Task: estimate the HSE06 hybrid DFT result for V_Ga near the interface of HfO₂ with the (0001) face of GaN (d = 6.1 Å from interface 1 into GaN, (0001) Ga-face of GaN abutting HfO₂, NN: 4 N) (remark: one site in one model; not converged with the cell's size; an unsure charge correction; this method missed its lab check; includes rebonding).
Answer: defect transition level above the valence band of GaN for charge -1 → -2, without lattice relaxation after the transition 2.40 eV, structural relaxation energy after vertical charging, q = -1 to q = -2 0.87 eV, defect transition level above the valence band of GaN for charge -2 → -1, without lattice relaxation after the transition 0.52 eV, structural relaxation energy after vertical charging, q = -2 to q = -1 1.01 eV and configuration coordinate displacement ΔQ for the -1/-2 transition 15.0 amu^½ Å

Q: What does r2SCAN ΔSCF give for a Mo atom (bonded to 1 O at 2.36 Å, 8 Mo at 2.52 to 3.05 Å and 1 La at 3.10 Å; bonded to the added La; in the electrode's outer plane) at La on Mo's site (1.6 Å into the amorphous SiO2 from the electrode's outer plane) in a stack of Mo(110)/a-SiO₂/Mo(110) stack with 1.8 extra O atoms per nm² (remark: atoms' shifts narrowly missed their lab check; one small model of the interface; the stack has a lower, rebuilt form; includes a wider rearrangement of the stack; atoms move off their sites)?
A: The ΔE_B(Mo 3d) relative to the same atom in the defect-free system is -0.42 eV.